Simulation summary

DFT (PBEsol) gives Cu6InSn (P-6m2) (on the lattice of Ag6InSn) a calculated E_gap of 0.0 eV.
OFR2 gives Au8In2Bi (P-1) (-0.8% biaxial strain in the (100) plane) a calculated E_gap of 0.0 eV.
SCAN gives VRh (P4/mmm) (at 12 GPa) a calculated E_gap of 0.0 eV.
HSE06+D3(BJ) predicts that TiSTe (P3m1) has a calculated E_gap of 0.0 eV.